DFT results

NiAl(110) (clean surface), surface Ni atom (bonded to 6 Al and 4 Ni, and to C of the adsorbate; level with the adsorbate-free surface's top heavy atom) beside intact adsorbed CO, surface concentration Γ = 1.08 nm⁻² by r2SCAN+rVV10 => smallest bond length d(Ni–Al) 2.52 angstrom, longest Ni–Al bond 2.54 angstrom, minimum bond distance r_min(Ni–Ni) 2.90 angstrom, longest Ni–Ni bond 2.92 angstrom, Ni–C bond length to the adsorbate 1.75 angstrom